Relaxed structures from a DFT study of these cases:
- bulk wurtzite GaN; stress-free
- bulk bcc Nb; stress-free
- a shorted capacitor of wurtzite GaN (0001) between Nb(110) electrodes; 8 cation planes thick, bcc Nb strained to fit the film, single domain

They can include metastable forms, forms that only their symmetry keeps from distorting, and reference structures, such as a clean host or a free molecule. Many lattices were held, and may come from another functional. Learned potentials proposed many of the starting structures, and made any amorphous part.

A periodic stack of film and electrode (40 Ga, 40 N and 30 Nb atoms), relaxed in r2SCAN+rVV10 with its third lattice vector free:
110
Lattice="0 5.5101 0 -7.9532 2.7551 0 0.7962 -1.2374 32.7699" pbc="T T T"
Ga -1.641 2.585 0.022
Ga -6.085 5.632 -0.001
N -0.058 0.027 1.866
N -4.807 2.724 1.909
N -1.609 2.743 1.934
N -6.365 5.525 1.904
N -3.205 5.53 1.924
Ga -6.401 3.672 2.505
Ga -3.213 3.683 2.514
Ga -0.02 3.695 2.504
Ga -1.622 0.917 2.598
Ga -4.783 6.424 2.611
N -1.619 0.92 4.524
N -6.394 3.677 4.463
N -3.214 3.678 4.473
N -0.026 3.683 4.463
N -4.801 6.43 4.53
Ga -0.02 0 5.138
Ga -4.803 2.768 5.134
Ga -1.618 2.77 5.128
Ga -6.404 5.509 5.134
Ga -3.211 5.505 5.153
N -0.027 0 7.08
N -4.801 2.762 7.077
N -1.62 2.762 7.073
N -6.397 5.511 7.077
N -3.21 5.511 7.09
Ga -1.618 0.926 7.723
Ga -6.392 3.675 7.724
Ga -3.209 3.675 7.729
Ga -0.033 3.674 7.73
Ga -4.804 6.433 7.722
N -1.623 0.928 9.668
N -6.392 3.677 9.663
N -3.209 3.677 9.671
N -0.036 3.676 9.675
N -4.801 6.435 9.668
Ga -0.032 0.01 10.308
Ga -4.802 2.764 10.316
Ga -1.627 2.758 10.334
Ga -6.392 5.513 10.31
Ga -3.209 5.513 10.319
N -0.031 0.015 12.247
N -6.388 5.513 12.249
N -4.802 2.774 12.257
N -1.627 2.756 12.287
N -3.211 5.505 12.265
Ga -1.623 0.906 12.92
Ga -6.396 3.678 12.914
Ga -3.222 3.677 12.945
Ga -0.017 3.691 12.878
Ga -4.8 6.447 12.89
N 0.002 3.703 14.81
N -4.795 6.464 14.808
N -1.633 0.889 14.874
N -6.412 3.681 14.859
N -3.208 3.665 14.922
Ga -1.549 2.749 15.425
Ga -6.376 5.533 15.495
Ga -3.257 5.518 15.532
Ga -0.035 -0.005 15.569
Ga -4.838 2.757 15.596
N -1.195 2.626 17.335
N -3.581 5.725 17.431
Ga -5.757 5.767 17.848
Ga -2.924 2.087 17.952
Ga 0.11 1.297 18.133
Ga -0.419 4.281 18.12
Ga -5.236 2.951 18.204
Nb -3.502 5.101 19.364
N -2.249 1.29 19.656
Nb -6.418 7.011 20.308
Nb -6.15 4.247 20.4
Nb -0.857 2.831 20.522
Nb -1.027 0.126 20.805
Nb -3.656 2.293 20.754
N -4.729 5.858 20.841
N -2.507 4.085 20.899
Nb -4.954 5.861 22.856
Nb 0.378 -0.618 23.044
Nb 0.358 2.164 22.972
Nb -2.317 3.989 22.99
Nb -5.013 3.091 23.11
Nb -2.262 1.269 23.215
Nb -6.3 4.044 25.422
Nb -3.612 4.935 25.428
Nb -6.28 6.811 25.396
Nb -0.981 0.292 25.524
Nb -3.619 2.198 25.458
Nb -0.956 3.053 25.465
Nb -4.86 6.014 27.692
Nb 0.322 -0.681 27.898
Nb -2.297 1.225 27.906
Nb 0.359 2.099 27.938
Nb -5.001 3.192 27.884
Nb -2.308 3.962 27.952
N -5.729 4.834 29.089
N -2.409 3.915 29.967
Nb -6.328 6.514 30.305
Nb -3.697 2.242 30.352
Nb -3.974 5.042 30.423
Nb -1.063 -0.048 30.453
Nb -0.899 2.715 30.512
Nb -6.464 3.697 30.572
N 0.691 2.532 32.044
N -5.548 2.423 32.065
N -2.415 2.465 32.208
Ga 0.547 -1.063 32.685
Ga -2.441 4.355 32.714
Ga -4.004 1.31 32.751
